1. ordered Sc₀.₂Al₀.₈N (Cm, No. 8), carbon dopant on a nitrogen site (CN) (site 4 of 5), 1 in 15: hybrid DFT (HSE06) theoretical gap between filled and empty levels 2.157 eV, net spin moment of the cell 1 μB, largest spin moment on one atom 0.506 μB
2. GaInAsSb (P4̄m2, No. 115), neutral interstitial copper atom (Cuᵢ), 32-atom cell: hybrid DFT (HSE06) theoretical gap between filled and empty levels 0.000 eV